Calculated properties

At the DFT (PBEsol) level, Co substituting for Fe (8-fold site) in Fe5Al6 [C2/m] (1 in 15) shows an a-axis length of 7.056 Å, a b lattice parameter of 11.85 Å, a cell parameter along the c axis of 3.980 Å, an average of the 8 shortest interatomic distances from the doping site of 2.425 Å and a change in cell volume per atom of -0.309 %.
At the r2SCAN meta-GGA level, a substitutional Ni atom (Ni_B) (7-fold site) in α-elemental boron (1/48 substitution) shows an a-axis length of 4.956 Å, a cell parameter along the c axis of 12.51 Å, an average of the 7 shortest interatomic distances from the doping site of 2.015 Å and a change in cell volume per atom of 1.471 %.